formula, space group, theory, theoretical smallest direct gap [eV]
Cs2TaI4Cl2, C2/m, HSE06, 1.57